First-principles data

NbAg3S4 (P-43m), temperature: 300, bands: hse06, doping: 19 by Boltzmann transport at a constant relaxation time (r2SCAN's bands fitted to HSE06's, with spin-orbit coupling) → n-type Seebeck coefficient S (10¹⁹ cm⁻³, 300 K, CRTA) -433 uV/K, conductivity mass of electrons (n = 10¹⁹ cm⁻³, T = 300 K) 1.47 m_e, N_v*K* (n-type, 10¹⁹ cm⁻³, 300 K) 2.7, doping-optimized n-type power factor at room temperature for a 10 fs scattering time 13.5 μW/(cm K²), maximum n-type power factor along the best axis at room temperature (τ = 10 fs) 13.5 μW/(cm K²), ratio of the maximum n-type power factor along the best axis to the worst-axis power factor at the same carrier concentration and 300 K 1.0
PbGeTe2 (R3m), temperature: 300, doping: 19 by a constant relaxation time in r2SCAN → n-type Seebeck coefficient S (10¹⁹ cm⁻³, 300 K, CRTA) -297 uV/K, Seebeck coefficient at room temperature and a hole concentration of 10¹⁹ cm⁻³ in the constant relaxation time approximation 358 uV/K
bismuth trisulfide (R-3m), temperature: 300, bands: hse06, doping: 19 by Boltzmann transport at a constant relaxation time (r2SCAN's bands fitted to HSE06's, with spin-orbit coupling) → n-type Seebeck coefficient S (10¹⁹ cm⁻³, 300 K, CRTA) -174 uV/K, conductivity mass of electrons (n = 10¹⁹ cm⁻³, T = 300 K) 0.28 m_e, N_v*K* (n-type, 10¹⁹ cm⁻³, 300 K) 1.4, doping-optimized n-type power factor at room temperature for a 10 fs scattering time 3.4 μW/(cm K²), maximum n-type power factor along the best axis at room temperature (τ = 10 fs) 5.1 μW/(cm K²), ratio of the maximum n-type power factor along the best axis to the worst-axis power factor at the same carrier concentration and 300 K 808.9